Simulation summary

Calculations on a V_Sb× center (site 1 of 4) in AlGa₄InSb₆ [Cm, monoclinic] (36-atom cell, μi = μi(pure element)) with rev-vdW-DF2 (remark: doubtful: it includes the strain energy of another functional's geometry) yield a formation energy of 1.74 eV.
Calculations on a V_Cl× center in TiClI₂ [Cmcm, orthorhombic] (32-atom cell, μi = μi(pure element)) with r²SCAN+D3(BJ) yield a formation energy of 3.22 eV.
With PBEsol, we obtain for a neutral S vacancy (site 2 of 4) in MgCd5S4Te2 [P3m1] (36-atom cell, from the pure elements) a formation energy of 2.96 eV.
Calculations on a V_P× center (site 3 of 7) in Ga₄In₄P₇As [P1, triclinic] (32-atom cell, μi = μi(pure element)) with r2SCAN (remark: doubtful: it includes the strain energy of another functional's geometry) yield a formation energy of 2.38 eV.
Calculations on an Y_Mg× center in YMg₃ [Pm3̄m, cubic] (supercell of 32 atoms, under yttrium-rich conditions) with PET-OMat-S (machine-learned potential) yield a formation energy of 0.23 eV.
Calculations on a V_Te× center (site 2 of 3) in Sc₅SbTe₅ [P1̄, triclinic] (33-atom cell, μi = μi(pure element)) with HSE06 (remark: doubtful: it includes the strain energy of another functional's geometry) yield a formation energy of 3.88 eV.
With PBEsol, we obtain for a neutral Mg interstitial in MgCdS2 [R3m] (32-atom cell, from the pure elements) a formation energy of 1.62 eV.
Calculations on a Mgᵢ× center in Ag₄Mg₇Ca₃ [C2/m, monoclinic] (42-atom cell, μi = μi(pure element)) with MACE-MPA-0 (machine-learned potential) yield a formation energy of 0.67 eV.